Simulation summary

| Compound | Space group | Method | Elastic shear modulus [GPa] | Young's modulus E [GPa] |
|---|---|---|---|---|
| CuReO4 | Fd-3m | r2SCAN+U+rVV10 | 10 | 29 |
| Hf5In2B8 | P-6m2 | PBEsol | 93 | 239 |